DFT results

formula; symmetry; system; functional; result
Mg3P2 (11-20); P-3m1, no. 164; film 12.4 angstroms in thickness; GGA-PBE; ionization energy 4.29 eV
Ni2LuB2C; I4/mmm, no. 139; Mn-for-Ni substitution (Mn_Ni), on 1 of 10 sublattice sites; GGA-PBE; mean density of states in a window of roughly ±0.4 eV centred on EF 0.284 states/eV per atom
ZrHf2Se6; P-31m, no. 162; freestanding sheet, 3 monolayers; PBE+D3(BJ); "mean NN distance 2.673 Å; out-of-plane distance between the outermost atoms 15.34 Å; average spacing between adjacent layers 6.079 Å"
SnPb4Se5 (11-20); R-3m, no. 166; film 8.6 angstroms in thickness; GGA-PBE; EA 3.73 eV
EuGe2-type CaSi2; -; neutral missing Ca atom (v_Ca), Ca-rich case, periodic cell with 27 atoms; PET-OMAD-S (machine-learned potential); energy of formation 2.28 eV
Hf4S5Se3; Cm; -; r2SCAN+D3(BJ); average spacing between adjacent layers 6.034 Å
wurtzite CdTe (11-20); -; film 6.9 angstroms in thickness; PET-OMat-S (machine-learned potential); surface formation energy 0.17 J/m²
Al3CuCoIr; P4mm, no. 99; -; LDA; "mean density of states in a window of roughly ±0.4 eV centred on EF 0.329 states/eV per atom; maximum atom-resolved spin moment 0.000 μB"